Within HSE, CuZn2RhO4 (space group P-3m1) is found to have a net magnetic moment μ of 0.00 μB/atom.

Within r2SCAN+rVV10, LiRbSe (space group No. 129) is found to have a net magnetic moment μ of 0.00 μB/atom.

Ge2Si17 (space group R3) was studied in HSE, where its net magnetic moment μ equals 0.00 μB/atom.

ScCoTe (space group No. 216) was studied in rev-vdW-DF2, where its net magnetic moment μ equals 0.00 μB/atom.

Within r²SCAN, LaRhSi3 (space group I4mm) is found to have a net magnetic moment μ of 0.00 μB/atom.

Hf2K2Se5 (space group No. 36) was studied in r²SCAN, where its net magnetic moment μ equals 0.00 μB/atom.

Within HSE, ordered Cd0.5Zn0.5O (space group No. 33) is found to have a net magnetic moment μ of 0.00 μB/atom.

Within GGA-PBEsol, MoVTiN3 (space group No. 146) is found to have a net magnetic moment μ of 0.00 μB/atom.

Cu3CsO2 (space group No. 164) was studied in r2SCAN+rVV10, where its net magnetic moment μ equals 0.00 μB/atom.

Ba5B3O9Br (space group No. 173) was studied in r2SCAN+rVV10, where its net magnetic moment μ equals 0.00 μB/atom.

AsS2 (space group No. 20) was studied in r2SCAN+rVV10, where its net magnetic moment μ equals 0.00 μB/atom.

Within r2SCANh, Ba7ZnNb16O48 (space group Pm) is found to have a net magnetic moment μ of 0.00 μB/atom.

InTiRh2 (space group No. 123) was studied in r²SCAN (remark: the magnetic order is undecided), where its net magnetic moment μ equals 0.00 μB/atom.

Ga3InS5 (space group No. 155) was studied in r2SCAN+rVV10, where its net magnetic moment μ equals 0.00 μB/atom.

Within HSE, ordered Ge0.2Si0.8C (space group No. 82) is found to have a net magnetic moment μ of 0.00 μB/atom.

Ra2P (space group R-3m) was studied in r2SCAN+D4, where its net magnetic moment μ equals 0.00 μB/atom.